DFT results

crystal	symmetry	functional	remark	enthalpy of mixing ΔH_mix from the C2/m end members HgSb2S4 and CdSb2S4 [meV atom⁻¹]
monoclinic CdHgS8Sb4	C2/m	PBEsol+D3(BJ)	doubtful: it includes the strain energy of another functional's geometry	7.627